DFT results

NbMo₇ in P4/mmm by r²SCAN (remark: without LO-TO splitting) -> highest phonon wavenumber at q = 0 (without LO–TO splitting) 271 cm-1
CGe₂Pb₄Si in I4̄2m by r²SCAN -> average volume per atom 27.7 Å^3/atom